{"formula": "Sn_4 cluster on 1L-WSe2", "case": "unreacted with the surface", "xc": "DFT (PBEsol)", "remark": "the same calculation in r2SCAN+rVV10 missed its lab check; the flat form isn't level", "energy of the heaped or upright form less the flat-lying form [eV]": 0.74}
{"formula": "Cu(111) with a terrace Br coverage of 1.1 nm⁻²", "case": "etch step *Cu + *Br → CuBr(g) (the Cu is an adatom, and takes Br from the terrace), 0.88 nm² surface cell", "xc": "rev-vdW-DF2//r2SCAN+rVV10", "remark": "not checked against measurements", "activation barrier [eV]": 0.10, "reverse barrier (from the adsorbed products) [eV]": 0.04, "overall barrier (largest rise from any state to a later one, desorption included) [eV]": 2.40}
{"formula": "amorphous Al2O3 film surface with an areal OH density of 7.2/nm²", "case": "reaction [C5H7O2]* + Ru(EtCp)2 → EtCp* + [C5H7O2]Ru(EtCp)* (Ru(EtCp)2 = bis(ethylcyclopentadienyl)ruthenium) at a full inhibitor layer of acetylacetone (enol) (bound by Hacac + OH* → C5H7O2* + H2O; 3.6 per nm²), 10 Pa gas pressure, 1.11 nm² cell", "xc": "transition-state theory on rev-vdW-DF2//r2SCAN+rVV10", "remark": "not checked against measurements; a surface atom is drawn up, over an unknown barrier; crowded by its periodic images; from a constrained structure, not a true saddle; one patch of a glass that a learned potential made; the final products' energy is unknown; the slab has a lower form; with estimated vibrations", "log10 of the net rate per site in s⁻¹, ignoring competing reactions (150 °C)": -44.2, "log10 of the net rate per site in s⁻¹, ignoring competing reactions (250 °C)": -36.2, "log10 of the net rate per site in s⁻¹, ignoring competing reactions (350 °C)": -30.8}
{"formula": "ionizing electron–SiCl2(OH2) collision in the gas phase that yields the SiCl2 cation, a neutral H2O fragment and 2 free electrons", "xc": "r2SCAN-D4//ωB97X-D3(BJ)", "remark": "not checked against measurements", "thermochemical threshold energy at 0 K [eV]": 9.82}
{"formula": "gas-phase reaction HfF2 → HfF + F", "xc": "a collision-limit estimate on PBE0-D3(BJ)", "remark": "not checked against measurements; spin-orbit coupling is treated only roughly", "log10 of an upper bound on the high-pressure rate constant in s⁻¹ (200 °C)": -55.0, "log10 of an upper bound on the high-pressure rate constant in s⁻¹ (300 °C)": -42.6, "log10 of an upper bound on the high-pressure rate constant in s⁻¹ (400 °C)": -33.9}
{"formula": "diamond cubic silicon", "case": "scandium interstitial (Sc_i), spin-polarized, total moment 0 μB at charge state +3 and 1 μB at charge state +2", "xc": "DD-r2SCAN", "remark": "such values missed their lab check", "vertical emission energy if radiative (electron capture at charge +3) [eV]": 1.02, "vertical photoionization energy (electron release from charge +2) [eV]": 1.13, "vertical photoionization energy (hole release from charge +3) [eV]": 0.13}
{"formula": "the gas-phase dissociative electron attachment e⁻ + WF3Cl3 → WF3Cl2⁻ + Cl", "xc": "B2GP-PLYP-D3(BJ)//ωB97X-D3(BJ)", "remark": "not checked against measurements", "thermochemical threshold energy at 0 K [eV]": -0.14}
{"formula": "gaseous (3-dimethylaminopropyl)dimethylindium (InMe2(dmp))", "case": "C atom (bonded to 2 H and 2 C), free molecule", "xc": "RPBE ΔSCF on r2SCAN+rVV10 geometries", "remark": "its lab check passed, but lacked some of these elements", "core-level C 1s binding energy (from the vacuum level, calibrated to one measured line) [eV]": 290.31, "core-level C 1s binding-energy shift (relative to C bonded to 4 H in gaseous CH4) [eV]": -0.53}
{"formula": "gas-phase ion-pair formation e⁻ + Ni(CO)3(CNMe) → Ni(CO)2(CNMe)⁻ + CO⁺ + e⁻", "case": "CNMe: methyl isocyanide", "xc": "PBE0-D3(BJ)//ωB97X-D3(BJ)", "remark": "not checked against measurements", "thermochemical threshold energy at 0 K [eV]": 14.41}
{"formula": "one Zn atom on free-standing pristine monolayer 1T-HfS2", "xc": "HSE06+rVV10 on r2SCAN+rVV10 geometries", "remark": "the same calculation in r2SCAN+rVV10 missed its lab check; may not be converged", "energy relative to the free atom (at the transition state for passing through) [eV]": 3.50}
{"formula": "O diffusion along the coincidence interface of Rh(111) with Al-terminated α-Al2O3(0001)", "case": "3:1 lattice match, 30° rotation, strains of -2.2% and -2.2% in Al2O3", "xc": "RPBE", "remark": "the same calculation in r2SCAN missed its lab check; an idealized interface; the cell's two interfaces act on each other across the thin layer", "energy of the substitutional O above the most stable state of O there [eV]": 0.15, "energy of the interstitial O above the most stable state of O there [eV]": 0.00}
{"formula": "gas-phase formation of Ga(C2H5)2(HCOO) and C2H6 from Ga(C2H5)3 and HCOOH by protonolysis", "xc": "ωB97X-D3(BJ)", "Ga-O distance (new bond in the first product) [Å]": 2.06, "Ga-O Mayer bond order (new bond in the first product)": 0.98, "Hirshfeld charge on the Ga in the first product [e]": 0.52, "H-C distance (new bond in the second product) [Å]": 1.10, "H-C Mayer bond order (new bond in the second product)": 0.98}
{"formula": "gas-phase abstraction Ru(CH3)Cp(CO)2 + H → Ru(CH2)Cp(CO)2 + H2", "xc": "transition-state theory with Eckart tunneling on r2SCAN-D4//ωB97X-D3(BJ)", "remark": "not checked against measurements", "log10 of the rate constant in cm³ molecule⁻¹ s⁻¹ (100 °C, high-pressure limit)": -10.8, "log10 of the rate constant in cm³ molecule⁻¹ s⁻¹ (200 °C, high-pressure limit)": -10.7, "log10 of the rate constant in cm³ molecule⁻¹ s⁻¹ (300 °C, high-pressure limit)": -10.7, "log10 of the rate constant in cm³ molecule⁻¹ s⁻¹ (400 °C, high-pressure limit)": -10.6}
{"formula": "decomposition of adsorbed MoO(acac) to adsorbed Mo(acac) and an adsorbed O atom on Mo(321)", "case": "acac: acetylacetonate", "xc": "RPBE//rev-vdW-DF2", "remark": "the barrier may be far too high, as the path may not begin at the reactant's lowest pose", "activation barrier from the adsorbed reactant [eV]": 1.13}
{"formula": "wurtzite GaN", "sg": "P63mc", "case": "Cr on Ga's site, charge 0, spin 3/2, about C1 symmetry, nucleus: Ga with 4 N at 1.95 Å, 3.2 Å from the atom with the most spin", "xc": "DD-PBE0 on HSE06 geometries", "quadrupole coupling eQVzz/h of ⁶⁹Ga [MHz]": -1.75, "net spin on the atom (in its Voronoi cell) [electrons]": 0.010}
{"formula": "amorphous organosilicate dielectric (SiCOH) averaging 0.67 methyl groups per silicon atom (simulated as Si27C18O45H54)", "case": "one H2 molecule", "xc": "rev-vdW-DF2 on r2SCAN+rVV10 geometries", "remark": "not checked against measurements; the glass is a bond-switching model", "solution energy at the lowest site (from the free gas, negative if bound, median over 5 cells) [eV]": -0.12}
{"formula": "α-cristobalite SiO2(101) with 4.9 single silanols per nm²", "case": "reaction O-SiH2I* + OH → O-SiH2(OH)* + I (ligand's substitution by a radical; following O-H* + SiH2I2 → O-SiH2I* + HI; the grafted Si is bonded to one O of the surface), 1.63 nm² cell", "xc": "rev-vdW-DF2//r2SCAN+rVV10", "remark": "not checked against measurements", "reaction energy (from the separated reactants to the separated products) [eV]": -2.18, "reaction energy (from the separated reactants to the separated products, at the best site found) [eV]": -2.41, "reaction energy (from the separated reactants to the adsorbed products, before desorption) [eV]": -2.41, "desorption energy of the gaseous product [eV]": 0.23}
{"formula": "indium gallium zinc oxide (ZnInGaO4)", "sg": "R3m", "case": "gallium-site arsenic (As_Ga), ordered model, charge q = 0", "xc": "PBEsol (partly with r2SCAN force constants) + T-matrix", "remark": "not checked against measurements; the real, disordered material conducts heat much less well", "resonant phonon-scattering frequency [THz]": 2.1}
{"formula": "aqueous cleavage of the In-O bond of In(OH)2(H2O)-OSn(OH)3 (a cluster model of an oxide of In, Ga, Zn or Sn, such as IGZO or ITO) by HF with H3O⁺", "case": "route starting with metal binding of the new group, in 1 M pre-associated etchant with 3 extra explicit solvent waters", "xc": "B3LYP-D4/C-PCM", "remark": "this method missed its lab check; the metal has fewer neighbors than in many solids, so may react far more easily than its film; the metal may hold too few waters; ωB97M-V's barriers on metals are below measured ones; forms with a further bridge, which can be much lower, were left out", "Gibbs energy rise at 25 °C (between the two points that set ωB97M-V's barrier) [kJ/mol]": 52.0}
{"formula": "monoclinic hafnium oxide", "case": "hafnium-site copper (Cu_Hf), charge -2, spin 1/2, about C1 symmetry, nucleus: O with 4 Hf at 2.12 to 2.25 Å, 4.4 Å from the atom with the most spin", "xc": "PBEsol on HSE06 geometries", "isotropic ¹⁷O hyperfine coupling a [MHz]": -3.26, "axial ¹⁷O hyperfine coupling b (A∥ = a + 2b) [MHz]": -1.71, "quadrupole coupling eQVzz/h of ¹⁷O [MHz]": -0.76, "net spin on the atom (in its Voronoi cell) [electrons]": 0.011}
{"formula": "thermal ALD of Ru on Ru(0001) from RuO4, then HCHO", "case": "doses: 10 Pa for 2 s then 100 Pa for 10 s, with 5 s purges", "xc": "a mean-field microkinetic model on optB88-vdW//rev-vdW-DF2 (worse than guessing on published processes)", "remark": "this model missed its lab check; self-limited growth, with solid RuO2 favoured", "net Ru growth per cycle (100 °C) [atoms/nm²]": 0.21}
{"formula": "pristine RuAl (110) facet", "case": "Cl atom (in Cl3Nb; bonded to Nb; Cl-Nb 2.31 Å) of reacted NbCl5 (split into Cl3Nb (on Al and Ru) and 2 × Cl (on Al and Ru)), θ = 1.00 nm⁻²", "xc": "PBEsol ΔSCF on r2SCAN+rVV10 geometries", "remark": "not checked against measurements; other products may be lower", "core-level Cl 2p3/2 binding-energy shift (relative to Cl bonded to Nb in gaseous NbCl5, the mean over its unlike such atoms, after adding the adsorbate-free surface's work function) [eV]": -2.66}
{"formula": "the reaction PH* → H* + P* on Si-terminated NiSi2(111)", "xc": "r2SCAN+rVV10//rev-vdW-DF2", "remark": "not checked against measurements", "reaction energy (each species adsorbed separately) [eV]": -0.55}
{"formula": "Ca4Ni4Ge3", "sg": "Cmcm", "case": "axes a < b < c", "xc": "r2SCAN meta-GGA", "lattice constant a [Å]": 4.152, "lattice constant b [Å]": 10.347, "lattice constant c [Å]": 19.676}
{"formula": "Si-terminated bare CoSi2(111) surface (outermost trilayer Si-Co-Si)", "case": "surface Si atom (bonded to 3 Co and 3 Si, and to Se of the adsorbate; level with the adsorbate-free surface's top heavy atom) beside reacted H2Se (split into HSe (on Co and Si) and H (on Co)), θ = 0.91 nm⁻²", "xc": "RPBE ΔSCF on r2SCAN+rVV10 geometries", "remark": "its lab check passed, but had no case like this; other products may be lower", "core-level Si 2p3/2 binding energy (from the Fermi level, calibrated to one measured line) [eV]": 99.42, "core-level Si 2p3/2 binding-energy shift (relative to the substrate's own line) [eV]": -0.07}
{"formula": "gas-phase reaction MoH2(EtCp)2 → MoH2(EtCp) + EtCp", "xc": "ωB97M-V//PBE0-D3(BJ)", "remark": "not checked against measurements; unsure, as CCSD(T) disagrees; a ground state's spin is unsure", "reaction enthalpy at 298 K [kJ/mol]": 480.9}
{"formula": "Rh(CO)3⁻ + H dissociation channel of electron attachment to an isolated RhH(CO)3 molecule", "xc": "B2GP-PLYP-D3(BJ)//ωB97X-D3(BJ)", "remark": "not checked against measurements", "thermochemical threshold energy at 0 K [eV]": 0.26}
{"formula": "the gas-phase dissociative ionization e⁻ + Ge(O)H2 → Ge(O)H⁺ (rearranged) + H + 2 e⁻", "xc": "ωB97M-V//ωB97X-D3(BJ)", "remark": "not checked against measurements; unsure, as CCSD(T) disagrees", "thermochemical threshold energy at 0 K [eV]": 8.28}
{"formula": "the aqueous cleavage of the Si-O bond of Si(NH2)(OH)2-OSiH3 (a cluster model of silicon oxynitride) by HF2⁻", "case": "3 further explicit waters, etchant at 1 mol/L, a second alternative to the lowest path found, associative path", "xc": "ωB97M-V/C-PCM//B3LYP-D4", "remark": "this method missed its lab check", "Gibbs energy barrier at 25 °C (largest rise from the reactants or any minimum reached first) [kJ/mol]": 67.4}
{"formula": "clean GaAs(001)-c(4×4)α surface", "case": "reaction Al(CH3)3(g) → Al(CH3)2* + CH3* (dissociative adsorption; Al(CH3)2 goes to the As atom and CH3 to the Ga atom) at the two atoms of one dimer (bare Ga and bare As), middle dimer of the dimer group, 1.28 nm² slab cell", "xc": "rev-vdW-DF2//r2SCAN+rVV10", "remark": "r2SCAN+rVV10 missed its lab check on barriers", "activation barrier (from the adsorbed state) [eV]": 0.05, "transition-state energy (relative to the separated reactants) [eV]": -0.65, "reverse barrier [eV]": 0.38, "overall barrier (largest rise from any state to a later one) [eV]": 0.05}
{"formula": "gas-phase reaction Sc(MeCp)3 → Sc(cyclo[C(CH2)CHCHCHCH])(MeCp) + cyclo[C(CH3)CHCH2CHCH]", "xc": "RPBE//PBE0-D3(BJ)", "remark": "the same calculation in ωB97M-V missed its lab check on main-group barriers; a bond opens before this saddle, over an unknown barrier", "activation enthalpy at 298 K (one step) [kJ/mol]": 143.8}
{"formula": "gaseous Hf(NCO)3", "case": "name: tris(isocyanato)hafnium", "xc": "ωB97M-V without VV10//ωB97X-D3(BJ)", "dipole moment [D]": 0.01}